Computed values

At the rev-vdW-DF2 level, an antiparallel bilayer of H-WTe2 on SnS2 in AbC BaB stacking (sites labeled bottom to top, uppercase for anions and lowercase for cations, strained to the same lattice parameter) (remark: not checked against measurements; rough, as the gap is nearly or fully closed; sensitive to the choice of valence shells) shows an energy relative to AbC AcA stacking of 32.28 meV per unit cell and a distance from the top atomic plane of the lower layer to the bottom atomic plane of the upper layer of 3.267 Å. At the HSE06-D3(BJ) on r2SCAN+rVV10 geometries level, an antiparallel bilayer of H-WTe2 on HfS2 in AbC BaB stacking (sites labeled bottom to top, uppercase for anions and lowercase for cations, strained to the same lattice parameter) (remark: not checked against measurements; rough, as the gap is nearly or fully closed; sensitive to the layer spacing, which this method didn't relax) shows an energy relative to AbC AcA stacking of 45.14 meV per unit cell.